MnCo$_{2}$B (space group Amm2, No. 38); r2SCAN; bulk elastic modulus 195 GPa
CoZn(100) surface (space group P4/mmm, No. 123); r2SCAN; surface energy per unit area 1.71 J m⁻²
Ca3Zr4As3 (space group P21/m); r2SCAN; atomic volume 24.8 A^3/atom
RbNdTa$_{2}$O$_{6}$ (space group Pmma, No. 51); r2SCAN; E$_{f}$ -2.93 eV per atom
Ba$_{3}$Sn$_{3}$Bi$_{4}$ (space group I$\bar{4}$3d, No. 220); r2SCAN; ρ 7.06 g cm⁻³; energy above the convex hull of competing phases 142 meV atom⁻¹; crystal binding energy relative to isolated atoms 3.05 eV per atom; Fermi-level density of states 0.52 per eV per atom
K4FeTe3 (space group Cmc21); r2SCAN; highest magnetic moment on any atom 3.43 μB; μ_0M_s 0.00 T; energy change from FM to the most stable non-FM ordering -9 meV per magnetic atom
Al$_{2}$NbO$_{5}$ (space group P2$_{1}$/c, No. 14); r2SCAN+rVV10; E$_{f}$ -3.13 eV per atom
Sr3Ni2H9 (space group P-3m1); r2SCAN; shear modulus 42 GPa; Young's modulus 101 GPa
Ac2NI3 (space group Pbcn); a fit to the RPA's screening (on r2SCAN's bands); screening wave vector 1.23 Å⁻¹
Sn$_{2}$PO$_{4}$F (space group P2$_{1}$/c, No. 14); the learned potential PET-MAD, at its own relaxed structure and not DFT's; volume after relaxation with a machine learning potential 19.32 A^3/atom; MLIP formation energy (MLIP-relaxed structures) -2.019 eV per atom; ΔE$_{MLIP}$ vs. competing phases (all phases MLIP-relaxed) 53 meV atom⁻¹
Fe2As (space group Pmmn); r2SCAN+rVV10; ρ 7.62 g cm⁻³; crystal binding energy relative to isolated atoms 4.35 eV per atom; Fermi-level density of states 0.493 per eV per atom
FeCo2B (space group Pnma); r2SCAN; E$_{f}$ -0.18 eV per atom
Ga$_{3}$P$_{4}$ (space group P1, No. 1), nonmagnetic calculation; r2SCAN+rVV10; ρ 4.03 g cm⁻³; crystal binding energy relative to isolated atoms 3.73 eV per atom; Fermi-level density of states 0.075 per eV per atom
BaCuO$_{2}$ (barium cuprate) (space group Pnma, No. 62); r2SCAN+U; calculated energy band gap 1.57 eV
ZnTi5N6 (space group C2/m); r2SCAN; ρ 5.64 g cm⁻³; energy above the convex hull of competing phases 56 meV atom⁻¹; crystal binding energy relative to isolated atoms 6.08 eV per atom; Fermi-level density of states 0.36 per eV per atom
Zr3O (space group R-3m); PBEsol; E$_{f}$ -1.42 eV per atom